Calculated properties

compound & symmetry & system & method & remark & surface energy per unit area [J/m2] \\
\hline
BaNiGe2 & R-3m & (11-20) surface, 8.1 Å film & PET-OMat-S (machine-learned potential) & - & 0.60 \\
Cs$_{2}$TcBr$_{6}$ (cesium technetium bromide) & Fm$\bar{3}$m & (1 1 0)-oriented surface, 14.8-Å-thick slab & SCAN+rVV10 & doubtful: it includes the strain energy of another functional's geometry & 0.20 \\
intermetallic Y$_{5}$RhAu$_{4}$ (1 0 1) & P4/mmm & 10.3-Å-thick slab & PBEsol & - & 1.40 \\
intermetallic Ti$_{3}$PdNi$_{2}$ (1 0 1) & P4/mmm & 10.8-Å-thick slab & PET-OMat-S (machine-learned potential) & - & 1.87 \\
ZrPtSi$_{2}$ (zirconium platinum silicide) & Cmcm & (0 0 1)-oriented surface, 3.9-Å-thick slab & HISS & doubtful: it includes the strain energy of another functional's geometry & 1.76 \\
Sc$_{3}$Sb$_{2}$S (11$\bar{2}$0) & P$\bar{3}$m1 & 7.8-Å-thick slab & HSE06 & doubtful: it includes the strain energy of another functional's geometry & 0.97 \\
ScInSe$_{2}$ (scandium indium selenide) & R$\bar{3}$m & (11$\bar{2}$0)-oriented surface, 3.9-Å-thick slab & r²SCAN & - & 0.38 \\
intermetallic Ca$_{2}$Pd$_{2}$Ga (1 0 0) & C2/c & 9.5-Å-thick slab & PET-MAD-S 1.6 (machine-learned potential) & - & 0.93 \\
Cd$_{4}$HgTe$_{5}$ (cadmium mercury telluride) & Cm & (0 1 0)-oriented surface, 4.6-Å-thick slab & PBEsol & - & 0.21 \\
TaFeGe (tantalum iron germanide) & Pnma & (0 1 0)-oriented surface, 7.6-Å-thick slab & MACE-MPA-0 (machine-learned potential) & - & 2.19 \\
intermetallic MgTa$_{4}$Rh$_{5}$ (1 0 1) & P4/mmm & 11.4-Å-thick slab & r2SCAN+SOC & doubtful: it includes the strain energy of another functional's geometry & 2.49 \\
intermetallic Pt$_{3}$Ag$_{7}$ (1 1 0) & Pmm2 & 6.9-Å-thick slab & HSE12s & doubtful: it includes the strain energy of another functional's geometry & 0.94 \\
trirutile WV$_{2}$O$_{6}$ (1 0 0) & - & 4.6-Å-thick slab & HSE06 & doubtful: it includes the strain energy of another functional's geometry & 1.00 \\
intermetallic Sc$_{4}$RuPd$_{3}$ (1 1 0) & P4/mmm & 11.3-Å-thick slab & HISS & doubtful: it includes the strain energy of another functional's geometry & 1.60 \\
Ca$_{5}$Zn$_{4}$Ge (calcium zinc germanide) & P4/mmm & (1 1 0)-oriented surface, 10.1-Å-thick slab & HSEsol & doubtful: it includes the strain energy of another functional's geometry & 0.73 \\
Zr$_{2}$Sb (zirconium antimonide) & I4/mmm & (1 0 0)-oriented surface, 10.2-Å-thick slab & LDA & doubtful: it includes the strain energy of another functional's geometry & 1.80 \\
intermetallic VIr$_{2}$Zn (1 1 0) & P4/mmm & 9.9-Å-thick slab & OFR2 & doubtful: it includes the strain energy of another functional's geometry & 2.57 \\
KCaBrI2 & P21/m & (010) surface, 9.1 Å film & HSE03 & doubtful: it includes the strain energy of another functional's geometry & 0.17 \\
Ba4Sr4Ca5 & I4/m & (101) surface, 16.5 Å film & PET-OMat-S (machine-learned potential) & - & 0.35 \\
ZrMoGe & Pnma & (100) surface, 10.5 Å film & HSE06 & doubtful: it includes the strain energy of another functional's geometry & 2.92 \\
Ti2Te3 & C2/m & (010) surface, 3.7 Å film & HSE12s & doubtful: it includes the strain energy of another functional's geometry & 0.33 \\
BaSc$_{2}$As$_{2}$ (barium scandium arsenide) & I4/mmm & (1 0 1)-oriented surface, 4.2-Å-thick slab & PET-OMat-S (machine-learned potential) & - & 0.67 \\
Mg3Au2Ag2 & R-3m & (10-11) surface, 11.7 Å film & LDA & doubtful: it includes the strain energy of another functional's geometry & 1.26 \\
intermetallic La$_{2}$Cu$_{2}$Ga (1 0 0) & Immm & 8.6-Å-thick slab & r²SCAN & - & 1.01 \\